Calculations on the dissociation step *Mo(CO)2 → *Mo(CO) + *CO on N/Mo(321) with 10.8 N atoms per nm² already on the surface (A = 1.11 nm²) with harmonic transition-state theory on optB88-vdW//rev-vdW-DF2 (remark: the same calculation in rev-vdW-DF2 missed its lab check on clean surfaces' barriers; the surface itself rearranges; the layer rearranges into a lower form than its reference; the layer has a lower arrangement that the search missed; the layer rearranges into a higher form than its reference, and a lower one may exist; the search may have missed a lower arrangement of the layer; only an estimate, as no saddle converged) yield a log10 kb (s⁻¹ per site, unit coverages) at 300 °C of 1.3.